| Formula | Space group | Case | Functional | Remark | Nitrogen-14 hyperfine interaction tensor eigenvalue closest to zero [MHz] | ¹⁴N A-tensor eigenvalue of intermediate magnitude [MHz] | Principal ¹⁴N hyperfine coupling constant of largest magnitude [MHz] | Core polarisation term of the ¹⁴N isotropic HFCC [MHz] |
|---|---|---|---|---|---|---|---|---|
| β-trisilicon tetranitride | - | vacancy-hydrogen pair (V_{N}–H_{i}), charge -1, spin 1/2, on the N site with 3 Si at a mean 1.74 Å, about C1 symmetry, nucleus: N with 3 Si at 1.73 to 1.77 Å, 1.77 Å from the atom with the most spin | HSE06 | this charge is never the stable one | 33.4 | 33.8 | 41.2 | -1.66 |
| wurtzite aluminium nitride | - | aluminum-site vacancy (VAl), charge -2, spin 1/2, about Cs symmetry, nucleus: N with 4 Al at 1.89 to 1.90 Å, 2.89 Å from the atom with the most spin, mean of 2 alike | HSE06 | - | 1.72 | 1.73 | 7.86 | -1.86 |
| wurtzite gallium(III) nitride | P6_3mc | germanium-vacancy pair (GeGa–VGa), charge -1, spin 1/2, about Cs symmetry, nucleus: N with 3 Ga at 1.92 Å, with the most spin | HSE06 | - | -1.08 | -1.08 | 115 | -39.4 |